antiperovskite Mn3PdN (space group Pm-3m) by r2SCAN => B$_0$ 136 GPa
hexagonal La$_3$IrIn$_3$Sn$_2$ (space group #189) by r2SCAN => B$_0$ 69 GPa